KSnP [P6$_{3}$mc, No. 186] by DFT (r2SCAN) → enthalpy of formation -0.45 eV/atom
CrRuCo4Al2 [R-3m] by DFT (r2SCAN) → enthalpy of formation -0.24 eV/atom
In$_{6}$AlSb$_{7}$ [R3m, No. 160] by PET-OMAD-S (machine-learned potential) → enthalpy of formation -0.07 eV/atom
TiAu4 [I4/m] by hybrid DFT (HSE06) → enthalpy of formation -0.27 eV/atom